Computed values

tungsten (110) coating on calcium oxide (001)
functional: r2SCAN+rVV10 with HSE06 band edges
electron Schottky barrier: 2.17 eV

titanium (0001) coating on Ta-terminated ε-TaN-structured tantalum nitride (0001)
functional: r2SCAN+rVV10
remark: this method failed its lab check
W$_{sep}$: 5.36 J/m²
interfacial work of adhesion (bounded above by 2γ of the metal): 4.81 J/m²
contact angle θ: 0 degrees